crystal, space group, case, theory, remark, result
Ba2AlTaO6, P4/mmm, -, PBEsol, without LO-TO splitting, maximum zone-center phonon frequency (no LO-TO splitting) 711 1/cm
arsenopyrite FeAsS, -, "(100) biaxial strain, ε = +1%", PBEsol, -, largest As–ligand distance in the first coordination shell 2.406 angstrom; (100) out-of-plane strain -0.321 %
orthorhombic VO₂, Pmc2₁, pressurized to 3 GPa, r2SCAN, "not the ground state; doubtful: the cells may differ in a second way, such as a distortion that only some of them made, so their differences needn't come from the stated change", density of states within about 0.4 eV of the Fermi energy 0.498 states/eV per atom; spin polarization around the Fermi energy 3.37 %; maximum atom-resolved spin moment 0.904 Bohr magnetons
HfTiO4, Pc, +1% uniaxial strain along [100], MACE-MPA-0+D3(BJ) (machine-learned potential), -, energy relative to the unstrained structure 0.934 meV/atom; uniaxial stress σ (positive in tension) 2.759 GPa